Simulation summary

Calculations on Sb substituting for Si in Mg2SnSiN4 (I-4) (1 in 4) with DFT (PBE) yield a cell length a of 4.787 Å, a length of lattice vector c of 9.092 Å, a mean dopant-site bond length (CN = 4) of 2.045 Å and a change in cell volume per atom of 4.415 %.

Calculations on half-Heusler TiNiSi(1 1 0) (9.9 Å slab) with PET-OMat-S (machine-learned potential) yield a surface energy γ of 2.28 J/m^2.

Calculations on antimony on the tin site (next to 6 As) in ordered SnAs0.75P0.25 (Pm-3m) (1/16 substitution) with DFT (PBE) yield a ΔE_sub of 0.18 eV.

With DFT (PBE), we obtain for ordered Hf0.5Zr0.5TiN2O (P1) a formation energy per atom of -1.96 eV per atom.